DFT results

Crystal; Space group; Case; Functional; Remark; Result
O3Sr2Zn; C2/c; (001) surface plane, thickness t = 5.9 Å; DFT-r2SCAN; -; conduction band minimum below the vacuum level 2.16 eV
AuC2Ti4Zn; P-6m2; substitutional Si impurity at the C site, 1 out of 8; DFT-HSE06; doubtful: it includes the strain energy of another functional's geometry; substitutional energy 3.66 eV
ZnReF6; R-3; Ag substituting for Zn, 1 in 4; MACE-MPA-0 (machine-learned potential); -; substitutional energy 2.24 eV
BaPdZnSb2; P4/nmm; (110) surface, 9.5 Å film; DFT-HSE06; doubtful: it includes the strain energy of another functional's geometry; surface energy γ 0.61 J/m2